Crystal; Space group; System; Functional; Remark; Result
C54 TiSi2(001) under a thin melt-quenched Al2O3 layer; -; layer of 51 atoms per nm², mean of 2 samples, 157 Å² surface cell, with a the shortest axis and c the longest; r2SCAN meta-GGA; "a learned potential made the layer; the bare face reconstructs in this cell"; "mean Si-Al bond length between added atoms and substrate 2.62 angstrom; mean Si-O bond length between added atoms and substrate 1.73 angstrom; mean Ti-Al bond length between added atoms and substrate 2.95 angstrom; mean Ti-O bond length between added atoms and substrate 2.02 angstrom"
the gas-phase dissociative electron attachment e⁻ + IrCp(CO) → Ir(CO) + Cp⁻; -; -; r2SCAN-D4//ωB97X-D3(BJ); "not checked against measurements; a ground state's spin is unsure"; thermochemical onset at 0 K 1.53 eV
anatase TiO2; I41/amd; interstitial W; HSE06 hybrid DFT; "a lower state may be missing; spin-orbit coupling matters here, and is left out; less sure for a partly filled d or f shell; a charge may not be stable; the host's gap is unsure; this method missed its lab check"; "trap level Et − Ev (4+/3+) 3.29 eV; trap depth Ec − Et (4+/3+) 0.40 eV; trap level Et − Ev (3+/2+) 3.40 eV; trap depth Ec − Et (3+/2+) 0.28 eV"
C2H4 adsorbed on the Mo(111) surface; -; -; detailed balance with unit sticking on rev-vdW-DF2; this method missed its lab check on binding energies; "base-10 logarithm of the desorption rate constant in s⁻¹ at 200 °C 0.1; base-10 logarithm of the desorption rate constant in s⁻¹ at 300 °C 2.9; base-10 logarithm of the desorption rate constant in s⁻¹ at 400 °C 4.9"
amorphous InGaZnO4 (a-InGaZnO4); -; "O atom (bonded to 1 In, 1 Ga and 1 Zn; 3.39 Å from the defect) at interstitial H (charge -1; as H on metal; nearest metals Ga at 1.6 Å, Zn at 1.8 Å, Zn at 2.9 Å, Ga at 3.1 Å and Zn at 3.5 Å)"; HSE06 on r2SCAN geometries; "such values missed their lab check; a learned potential made the glass; usually not the lowest form at this charge; includes a lasting rearrangement of the glass"; oxygen-17 quadrupolar coupling C_Q 6.02 MHz
Ru(0001) surface with a monolayer of hydrogen adsorbed at fcc hollow sites; -; "O atom (in C2H2F3O2; bonded to H and C) of reacted CF3COOH (turned into C2H2F3O2 (with H from the slab, on Ru)), adsorption density 0.99 nm⁻²"; r2SCAN on r2SCAN+rVV10 geometries; other products may be lower; "net Bader charge of the oxygen atom in the ground state -1.18 e; q_Bader(O) with the core hole (hole charge included) -0.82 e; adsorbate Bader electron gain in the core-hole state (overstates charge transfer) 0.39"
Si; Fd-3m; cleavage fracture along a (111) sheet of N_i defects, N areal density 1.95 nm⁻², i.e. 1 per 4 in-plane primitive cells, uncharged cell, interlayer spacing 2.36 Å at the cut; r2SCAN meta-GGA; on a k-mesh that may miss the band edges; "computed bandgap at a rigid opening displacement of 0.25 Å 0.10 eV; computed bandgap at a rigid opening displacement of 0.45 Å 0.00 eV; computed bandgap at a rigid opening displacement of 0.65 Å 0.00 eV; computed bandgap at a rigid opening displacement of 0.9 Å 0.09 eV; computed bandgap at a rigid opening displacement of 1.4 Å 0.00 eV; computed bandgap at a rigid opening displacement of 2.2 Å 0.07 eV"
anatase TiO2 with 2 Ti replaced by Hf in a supercell of 8 formula units; -; SQS, no configurational averaging, zero stress, space group: C2/m; r2SCAN+rVV10; "not checked against measurements; functionals give different space groups"; "oxygen character of the valence-band-edge states 0.97; Ti weight at the conduction band minimum (CBM) 0.97"
layered hexagonal (held flat) Al0.67Sc0.33N with Ga on 16.7% of the cation sites; -; clamped to the wurtzite phase's (0001) plane at +2% biaxial strain, one quasi-random Al24Sc16Ga8N48 cell; r2SCAN+rVV10; -; "N effective coordination number 3.9; mean bond length around N 1.962 angstrom"
the aqueous cleavage of the Ge-Ge bond of GeH2(OH)-GeH3 (a cluster model of germanium) by HF; -; 3 further explicit waters, etchant at 1 mol/L, associative path; PBE0-D3(BJ)/SMD//B3LYP-D4; this method missed its lab check; "ΔG(separated reactants → reactant complex) at 25 °C 13.1 kJ mol⁻¹; Gibbs free energy of the first transition state (Ge-F bond formation and 4 H transfers) relative to the separated reactants at 25 °C 63.4 kJ mol⁻¹; G(first intermediate, adduct) − G(separated reactants) at 25 °C 14.2 kJ mol⁻¹; free energy of intermediate 2, with the bond cleaved and a new group on the centre, relative to the isolated reactants at 25 °C 139.5 kJ mol⁻¹; Gibbs free energy of the product complex relative to the separated reactants at 25 °C 14.8 kJ mol⁻¹"
pair of neutral Be and Mg atoms in vacuum; -; lowest-lying state found, central collision (b = 0), energy in the centre-of-mass frame; scalar-relativistic Hartree-Fock; not checked against measurements; "classical turning point at 1 eV 2.134 angstrom; classical turning point at 3 eV 1.770 angstrom; classical turning point at 10 eV 1.282 angstrom; classical turning point at 30 eV 0.885 angstrom; classical turning point at 100 eV 0.606 angstrom; classical turning point at 300 eV 0.4062 angstrom"
InCp adsorbed on α-cristobalite SiO2(101) with 4.9 single silanols per nm²; -; molecular adsorption, coverage 0.61 nm⁻²; r2SCAN+rVV10; this method missed its lab check; Ead (negative values indicate attraction to the surface) -0.64 eV
reaction of Si(OH)3-SiH3 (a silicon cluster model) with H3O⁺ in water that hydrolyzes the Si–Si bond; -; 3 extra explicit H2O, [etchant] = 1 M, associative pathway; ωB97M-V/SMD//B3LYP-D4; "this method missed its lab check; probably too high, as the hydronium must stay beside the bond"; "electronic energy change on forming the reactant complex from the isolated reactants -38.8 kJ mol⁻¹; electronic energy ΔE of transition state 1 (hydrogen transfer and Si–O bond formation) referenced to the free reactants 12.6 kJ mol⁻¹; adduct-intermediate electronic energy measured from the reactants at infinite separation 10.9 kJ mol⁻¹; electronic energy of the second transition state relative to the separated reactants (Si-Si breaks and 3 H transfers) 77.5 kJ/mol; electronic energy change from the isolated reactants to the product complex -134.3 kJ mol⁻¹"
TiN (100), bare; -; "reaction [C5H7O2]* + Mo(PhEt)2 → [C5H7O2]Mo(PhEt)* + PhEt (Mo(PhEt)2 = bis(ethylbenzene)molybdenum) at a full inhibitor layer of acetylacetone (enol) (bound by Hacac → C5H7O2* + ½ H2; 3.4 per nm²), A = 1.78 nm², P = 10 Pa"; transition-state theory on rev-vdW-DF2//r2SCAN+rVV10; "not checked against measurements; a higher saddle may lie on the way; from a constrained structure, not a true saddle; the separated products may be too high; with estimated vibrations"; "log10 of the net rate per site in s⁻¹ at 150 °C, ignoring competing reactions -47.9; log10 of the net rate per site in s⁻¹ at 250 °C, ignoring competing reactions -39.1; log10 of the net rate per site in s⁻¹ at 350 °C, ignoring competing reactions -33.1"
SiFI2⁻ + H dissociation channel of isolated SiHFI2⁻; -; -; ωB97M-V//ωB97X-D3(BJ); not checked against measurements; energy change on dissociation at 0 K 1.66 eV
fluorinated α-Al2O3(0001), with 15.3 bridging F per nm²; -; "N atom (in NH; bonded to H, and to F and 2 Al of the surface) of reacted NH (turned into FHN (with F from the slab, on Al)), coverage 0.73 per nm²"; HSE06 ΔSCF on r2SCAN+rVV10 geometries; "its lab check passed, but had no case like this; other products may be lower"; N 1s BE (vs. E_vac of the adsorbate-free surface, one-point calibration to experiment) 407.00 eV
a-Si3N4 with an areal density of 4.3 per nm² for NH2 and 4.3 per nm² for NH; -; "reaction [C5H7O2]* + Ru(dmbd)(CO)3 → [C5H7O2]Ru(dmbd)(CO)2* + CO (Ru(dmbd)(CO)3 = tricarbonyl(2,3-dimethylbutadiene)ruthenium) at a full inhibitor layer of acetylacetone (enol) (bound by Hacac + NH2* → C5H7O2* + NH3; 3.4 per nm²), A = 1.16 nm² per cell"; r2SCAN+rVV10; "not checked against measurements; its edge-sharing tetrahedra may be unusually reactive; one patch of a glass that a learned potential made; the slab has a lower form"; "reaction energy from the separated reactants to the adsorbed products 0.53 eV; E(separated products) − E(separated reactants) 0.76 eV"
MoO2Cl(ads) → MoO2(ads) + Cl(ads) on Si-terminated Mo3Si(110); -; -; harmonic transition-state theory on RPBE//rev-vdW-DF2; -; "log10(kf/s⁻¹) at 200 °C 8.1; log10(kf/s⁻¹) at 300 °C 8.9; log10(kf/s⁻¹) at 400 °C 9.5; log10 of the backward rate constant in site⁻¹ s⁻¹ at 300 °C and unit coverages 7.8"
hydrolysis of the Si–N bond in the silicon nitride cluster model SiF3-NHSiH3 by water in aqueous solution; -; 3 additional explicit water molecules, pure water, associative mechanism; PBE0-D3(BJ)/SMD//B3LYP-D4; "this method missed its lab check; no saddle was found, so a constrained structure stands in for it"; ΔG(TS4) vs. separated reactants (Si–N cleavage, 25 °C) -5.2 kJ mol⁻¹
CH3CH(CH3)OH* → CH3CH(CH2)OH* + H* on Rh(111) precovered with 9.9 CO/nm²; -; in-plane cell area 1.01 nm²; optB88-vdW//rev-vdW-DF2; the same calculation in rev-vdW-DF2 missed its lab check on clean surfaces' barriers; "activation barrier relative to the adsorbed reactant 1.08 eV; TS energy shift, covered minus clean surface, gas-referenced 0.30 eV"
orthorhombic PtSi; Pnma; -; LAK; "not checked against measurements; the lattice has imaginary phonons at 295 K in one or more functionals"; "Sharvin conductance per unit area through the (001) plane 0.398 ×10¹⁵ S/m²; Sharvin conductance per unit area through the (100) plane 0.460 ×10¹⁵ S/m²; Sharvin conductance per unit area through the (010) plane 0.426 ×10¹⁵ S/m²; Sharvin conductance per unit area through the (110) plane 0.436 ×10¹⁵ S/m²; Sharvin conductance per unit area through the (101) plane 0.456 ×10¹⁵ S/m²; Sharvin conductance per unit area through the (011) plane 0.435 ×10¹⁵ S/m²"
organosilicate glass (SiCOH) with CH2 as a quarter of its bridges (modelled as Si32C16O48H32); -; one CO molecule, at one cell's lowest site, centred 2.88 Å from the nearest atom of the undisturbed glass, closest contact O to H 2.58 Å; rev-vdW-DF2 on r2SCAN+rVV10 geometries; "not checked against measurements; the glass is a bond-switching model"; insertion energy (from the gas phase, negative when bound) -0.31 eV
the gas-phase protolysis Ir(C2H4)2Cp + N2H4 → Ir(NH2NH)(C2H4)2 + CpH; -; -; PW6B95-D3(BJ)//ωB97X-D3(BJ); the same calculation in ωB97M-V missed its lab check on transition metals' reaction enthalpies; ΔH_rxn at 298 K 134.7 kJ mol⁻¹
elementary step Ta(N(CH3)2)(NH3)* → Ta(NH3)* + N(CH3)2* over ε-TaN(10-11) with N termination; -; -; r2SCAN+rVV10//rev-vdW-DF2; the same calculation in rev-vdW-DF2 missed its lab check; activation barrier relative to the adsorbed reactant 0.94 eV
hydroxylated (-111) surface of monoclinic HfO2 (2.3 μ1-OH and 2.3 bridging OH per nm²) with 4.6 HCl per nm² adsorbed; -; reaction HCl(g) → HCl(surface, split or whole), surface area of 1.31 nm² per cell; r2SCAN+rVV10; not checked against measurements; "average ΔE of reaction over the coverage range from zero to the present coverage -1.64 eV; incremental reaction energy, averaged from 3.1 per nm² up to this coverage -1.36 eV"
decomposition of surface-bound CH3CH2CH2 to surface-bound CH3CHCH2 and hydrogen adatom on Ir(211); -; -; rev-vdW-DF2; not checked against measurements; ΔEr (each adsorbed species calculated separately) -0.74 eV
vacant O site in amorphous In–Ga–Zn oxide (In:Ga:Zn = 3:2:1); -; N = 174 atoms, sample 1; HSE06 + transition-state theory with r2SCAN prefactors; "a learned potential made the glass; not checked against measurements"; "log10 D_eff [cm²/s] (T = 100 °C, EF = CBM, trapping at q = 0) -20.5; log10 D_eff [cm²/s] (T = 200 °C, EF = CBM, trapping at q = 0) -16.2; log10 D_eff [cm²/s] (T = 300 °C, EF = CBM, trapping at q = 0) -13.4; log10 D_eff [cm²/s] (T = 400 °C, EF = CBM, trapping at q = 0) -11.5"
gas-phase ion-pair formation e⁻ + SnH2(py) → SnH2⁻ + pyridine⁺ + e⁻; -; py: pyridine; r2SCAN-D4//ωB97X-D3(BJ); not checked against measurements; thermochemical onset at 0 K 8.48 eV
gas-phase dissociative ionization e⁻ + HfEtCl2 → HfEtCl + Cl⁺ + 2 e⁻; -; -; PBE0-D3(BJ)//ωB97X-D3(BJ); "not checked against measurements; the spin-orbit correction may lower a closed shell slightly too much"; thermochemical onset at 0 K 18.31 eV
amorphous In-Ga-Zn oxide (In:Ga:Zn = 1:1:4); -; "O atom (bonded to 2 Ga and 1 Zn; 2.51 Å from the defect) at an O vacancy (charge +2; the missing O was bonded to 1 Ga and 3 Zn; nearest metals Zn at 1.8 Å, Zn at 2.3 Å, Zn at 2.3 Å, Ga at 2.3 Å and Ga at 3.2 Å)"; r2SCAN meta-GGA; "such values missed their lab check; a learned potential made the glass; includes a lasting rearrangement of the glass"; "oxygen-17 quadrupolar coupling C_Q 5.75 MHz; asymmetry parameter of the nuclear quadrupole interaction 0.57"
surface reaction CNH* → CN* + H* on the Si-terminated IrSi(011) surface (axes b < a < c); -; -; harmonic transition-state theory on RPBE//rev-vdW-DF2; -; "log10(kf/s⁻¹) at 200 °C 0.9; log10(kf/s⁻¹) at 300 °C 3.0; log10(kf/s⁻¹) at 400 °C 4.6; log10 of the backward rate constant in site⁻¹ s⁻¹ at 300 °C and unit coverages 4.5"
TiO2 (rutile phase, 8-f.u. supercell, 1 Ti replaced with Sn); -; stress-free, space group C2/m, the ideal rutile cell's axes a ≤ b; DFT-LDA; not checked against measurements; "unit-cell dimension a 4.577 angstrom; b 4.577 angstrom; c lattice parameter 2.953 angstrom; formula-unit volume 30.93 Å³"